DFT results

the gas-phase reaction GaF3(AsH3) → GaF3 + AsH3 was studied in ωB97M(2)//PBE0-D3(BJ) (remark: this method missed its lab check), where its reaction enthalpy for bond cleavage at 298 K equals 70.3 kJ mol⁻¹. A Zn atom (bonded to 4 O; 2.20 Å from the defect) at an O vacancy holding one H (charge +1; as H on metal; the missing O was bonded to 2 In and 2 Zn; nearest metals Zn at 2.0 Å, In at 2.2 Å, Zn at 2.2 Å, In at 2.3 Å and Ga at 3.7 Å) in amorphous mixed oxide of indium, gallium and zinc in the atomic proportions 5:1:6 was studied in r2SCAN (remark: not checked against measurements; a learned potential made the glass; without the cell's charged background, about 0.2 eV higher per unit of positive charge; with the core hole its sign may differ), where its initial-state Zn 1s core-level binding energy shift relative to the Zn average in the defect-free film equals 0.26 eV and its initial-state chemical shift of the Zn 1s XPS binding energy from the same atom's defect-free value equals 0.02 eV. Within r2SCAN, substitutional Sc solute on the Ti site at the (0001) deformation fault (I2) in Ti (P6_3/mmc, no. 194) is found to have a nearest-neighbour distance of Sc at the site closest to the fault plane of 2.942 angstrom, a nearest-neighbor distance of Sc far from the fault of 2.931 angstrom and a V_rel (far from the fault) of 5.6 Å3. A carbon-for-oxygen substitution in α-quartz O2Si (P3_221, no. 154) (charge +1, spin 1/2, about C1 symmetry, nucleus: Si with 4 O at 1.59 to 1.64 Å, 4.24 Å from the atom with the most spin) was studied in DD-PBE0 on HSE06 geometries (remark: this charge is never the stable one; the isotropic part lacks core polarization), where its A_iso(²⁹Si) equals -8.05 MHz and its ²⁹Si anisotropic HFCC A_aniso (A∥ = A_iso + 2A_aniso) equals -0.78 MHz. gaseous MoCl3(NCMe)2 (name: bis(acetonitrile)trichloromolybdenum) was studied in ωB97M-V without VV10//ωB97X-D3(BJ) (remark: not checked against measurements), where its static electronic polarizability (αxx + αyy + αzz)/3 equals 23.0 Å3. the gas-phase DEA channel Ge(NH2)3 + e⁻ → Ge(NH2)2 + NH2⁻ was studied in B2GP-PLYP-D3(BJ)//ωB97X-D3(BJ) (remark: not checked against measurements), where its thermodynamic energy threshold E_thr at 0 K equals 0.79 eV. Within B3LYP-D4/C-PCM, the second transition state in the aqueous oxidation of the Si-H bond of Si(GeH3)2F-H (a cluster model of SiGe) by peracetic acid (3 further explicit waters, etchant at 1 mol/L, multistep oxidation; at this point: H-O forms, Si-H breaks, O-O breaks and H transfer) is found to have a Si-H bond distance (bond to the leaving group) of 1.579 angstrom and an imaginary-mode frequency νi (magnitude) of 542 cm⁻¹. Within r2SCAN+rVV10, the etch step (*Ge)2GeF2 + HF(g) + H2O(g) → (*Ge)GeF3 + *GeH + H2O(g) (HF breaking the Ge-Ge back bond, with H2O as the proton's relay; once the site has reacted with 1 HF) on Ge(100)-(2×1), with one H on each dimer atom (1.28 nm² cell) (remark: its k-points omit Γ, so the gap may be too wide) is found to have a vacuum-referenced energy of the slab's lowest unoccupied state after reaction and desorption of any volatile product of -3.99 eV. Within transition-state theory on r2SCAN+rVV10, the reaction N-H* + Ru(EtCp)2 → N-Ru(EtCp)* + EtCpH (Ru(EtCp)2 = bis(ethylcyclopentadienyl)ruthenium) at a full inhibitor layer of acetic acid (bound by AcOH + NH2* → C2H3O2* + NH3; 4.3 per nm²), less one molecule per cell, on amorphous Si3N4 film surface with NH2 and NH site densities of 4.3 and 4.3 nm⁻², respectively (1.16 nm² cell, gas at 10 Pa) (remark: not checked against measurements; its edge-sharing tetrahedra may be unusually reactive; one patch of a glass that a learned potential made; the separated products may be too high; the slab has a lower form; with estimated vibrations) is found to have an Ea,des of the gaseous product at 250 °C (Arrhenius) of 1.23 eV, a base-10 logarithm of the Arrhenius A factor for release of the gaseous product from the surface, in s⁻¹, at 250 °C of 18.4 and a log10[k_des(product) (s⁻¹)] at 250 °C of 6.5. An O atom (bonded to 2 Ga and 1 Zn at 1.84 to 2.02 Å) in amorphous In-Ga-Zn oxide (In:Ga:Zn = 1:4:1) (defect-free, quenched sample 1) was studied in HSE06 on r2SCAN geometries (remark: such values missed their lab check; a learned potential made the glass), where its ¹⁷O quadrupole coupling constant (C_Q) equals 4.95 MHz. Within transition-state theory on HSE06-D3(BJ)//r2SCAN+rVV10, the ligand transfer F* + Ga(CH3)3 → CH3* + GaF(CH3)2, which hands CH3 to a top Al atom (originally bonded to 3 O and 3 F) on fluorinated α-Al2O3(0001) with 15.3×10¹⁴ F/cm² (1.37 nm² cell) (remark: r2SCAN+rVV10 missed its lab check on barriers; the products lie above the transition state) is found to have a log10(k/s⁻¹) from the adsorbed state at 150 °C of -8.3, a log10(k/s⁻¹) from the adsorbed state at 250 °C of -4.3 and a log10(k/s⁻¹) from the adsorbed state at 350 °C of -1.6. Cu/Cu(111), single adatom at an A-type step with alternating Cu and Zn edge atoms was studied in RPBE (remark: the same calculation in r2SCAN+rVV10 missed its lab check on barriers; the added element's arrangement is assumed), where its hop barrier on the terrace at the top of the step equals 0.052 eV, its diffusion barrier for hopping along the lower step edge equals 0.294 eV, its step-edge crossing barrier for a downward hop, referenced to the adatom at the upper edge equals 0.445 eV, its Ehrlich–Schwoebel barrier for hopping (step-descent saddle energy minus terrace saddle energy) equals 0.359 eV, its step-descent barrier by exchange, from the upper step edge equals 0.253 eV and its Ehrlich-Schwoebel (ES) barrier, exchange mechanism, as descent saddle minus terrace saddle equals 0.167 eV.